## Sc3GaO (Pm-3m)
WC results
density of electronic states g(E) within roughly 0.2 eV on either side of the Fermi level: 0.592 states/eV per atom

## A15 Cr3Ge
AM05 results
density of electronic states g(E) within roughly 0.2 eV on either side of the Fermi level: 0.763 states/eV per atom